{"compound": "ZnAl2GeN4", "space_group": "I-42m, #121", "method": "r2SCAN", "r2SCAN electronic dielectric constant": 4.86}
{"compound": "BaCr5S8", "space_group": "C2/m", "method": "r2SCAN", "crystal density [g cm⁻³]": 4.20, "energy above the lowest-energy combination of other phases [meV/atom]": 23, "cohesion energy [eV atom⁻¹]": 4.31, "DOS at the Fermi level [per eV per atom]": 0.55}
{"compound": "LiMoO2", "space_group": "P-1, #2", "method": "HSE06", "calculated energy band gap [eV]": 1.82}
{"compound": "CaHg3Ti4O12", "space_group": "R3, #146", "method": "r²SCANh", "high-frequency dielectric constant": 6.24, "frequency of the softest optical mode at the Brillouin-zone center [cm^-1]": 43, "highest zone-centre phonon wavenumber with the longitudinal-optical (LO) correction [cm^-1]": 774}